We ran ωB97X-D3(BJ) on gaseous [(InF3)2]⁻ (doublet, rearranged, anion of: indium trifluoride dimer) and found that its least positive Hirshfeld charge on one In atom is 0.51 e, its most positive Hirshfeld charge on one In atom is 0.72 e, its least positive Hirshfeld charge on one F atom is -0.42 e, its most positive Hirshfeld charge on one F atom is -0.32 e, its lowest Hirshfeld spin population on one In atom is 0.02 and its highest Hirshfeld spin population on one In atom is 0.73.